Simulation summary

HSE06 on r2SCAN geometries gives an O atom (bonded to 1 In, 1 Ga and 1 Zn; to 2 In, 1 Ga and 1 Zn without the defect; 3.03 Å from the defect) at interstitial H (charge +1; as a hydroxyl; nearest metals Ga at 2.5 Å, Ga at 2.5 Å, Zn at 2.6 Å, In at 2.9 Å and In at 3.2 Å) in low-density a-InGaZnO4 (ρ = 4.75 g/cm³) (remark: such values missed their lab check; a learned potential made the glass; the structure isn't a minimum in HSE06) a ¹⁷O C_Q of 4.06 MHz.